{"compound": "Ba3Pd2Ge4", "space_group": "C2/m", "system": "(110) surface, 15.9 Å film", "method": "r²SCAN", "average DOS within approximately ±0.2 eV of the Fermi level [states/eV per atom]": 0.554}
{"compound": "In4Ga2P5As", "space_group": "Pm, monoclinic", "system": "neutral vacant In site (Va_In) (site 2 of 4), 24 atoms per supercell", "method": "r²SCAN", "mean radial shift ⟨Δr⟩ of the defect's first neighbours (negative if inward) [Å]": -0.436, "maximum host-atom displacement [Å]": 0.777}
{"compound": "ordered Bi2S2.5Se0.5", "space_group": "C2/m, monoclinic", "system": "(010) facet, film 6.1 angstroms in thickness", "method": "PBEsol+D3", "VBM depth below vacuum [eV]": 5.2}
{"compound": "Co2Au10InSn3", "space_group": "Cm, monoclinic", "method": "HISS", "theoretical VBM–CBM gap [eV]": 0.0}
{"compound": "Rb4CuSi2O7", "space_group": "P-1, triclinic", "system": "neutral Rb self-interstitial (Rb_i), 28-atom simulation cell, with respect to the elemental phases", "method": "r²SCAN", "E_form [eV]": 0.0}
{"compound": "Zn5CdSnO8", "space_group": "Immm, orthorhombic", "method": "PBEsol", "formation energy per atom [eV atom⁻¹]": -1.4}
{"compound": "VPd2Ag", "space_group": "P4/mmm", "method": "OFR2", "remark": "doubtful: it includes the strain energy of another functional's geometry", "formation energy per atom [eV atom⁻¹]": -0.2}
{"compound": "ZnTe", "space_group": "F-43m", "system": "Mn substituting for Zn, 1 in 16", "method": "HSE06", "theoretical largest gap near E_F [eV]": 2.103, "theoretical energy separation between the highest filled and lowest empty states [eV]": 2.103, "net spin magnetic moment per cell [Bohr magnetons]": 5, "max. atomic spin moment m_s [Bohr magnetons]": 4.612, "experiment": "undoped ZnTe (cubic, F-43m): band gap 2.26 eV (300 K)"}
{"compound": "Ruddlesden–Popper K2NiF4", "system": "(001) facet, film 13.0 angstroms in thickness", "method": "sX-LDA", "remark": "not the ground state", "max. atomic spin moment m_s [Bohr magnetons]": 1.858}
{"compound": "Ru2Co3", "space_group": "Immm, orthorhombic", "system": "(110) facet, film 8.4 angstroms in thickness", "method": "PBEsol", "net magnetization [Bohr magnetons per atom]": 1.0}
{"compound": "AgCu8", "space_group": "R-3, rhombohedral", "system": "(0001) facet, film 6.3 angstroms in thickness", "method": "PBEsol", "average DOS within approximately ±0.2 eV of the Fermi level [states/eV per atom]": 0.290}
{"compound": "Mg2AsSb3", "space_group": "Cmc21", "method": "HSE12s", "theoretical VBM–CBM gap [eV]": 0.3}
{"compound": "ScCo4Sb2", "space_group": "P42/mnm", "system": "(100) surface, 10.9 Å film", "method": "PBEsol", "theoretical VBM–CBM gap [eV]": 0.0}
{"compound": "K2Ag2GeSe4", "space_group": "Fddd, orthorhombic", "system": "(001) facet, film 10.7 angstroms in thickness", "method": "LDA", "electron affinity χ [eV]": 3.6}
{"compound": "ScHfRhCo", "space_group": "F-43m, cubic", "system": "Au substituting for Rh (Au_Rh), substituted fraction x = 1/8", "method": "PBEsol+DMFT", "highest long-lived on-site d-electron moment in the paramagnetic (PM) phase [Bohr magnetons]": 0.552, "largest instantaneous d-electron local moment [Bohr magnetons]": 1.501}
{"compound": "In2S2Se", "space_group": "C2/c", "system": "Pb substituting for In, 1 in 12", "method": "HSE06", "energy of substitution [eV]": 1.5}